Computed values

Within DFT-r2SCAN, Rb₂CP₂ (space group #12) is found to have a mean first-shell distance at the P site of 1.647 angstrom. Within DFT-r2SCAN, TaNb3P4O4 (space group Cm) is found to have a mean first-shell distance at the P site of 2.520 angstrom. Within DFT-HSE06, Sn2HfGeP4 (space group Cm) is found to have a mean first-shell distance at the P site of 2.515 angstrom.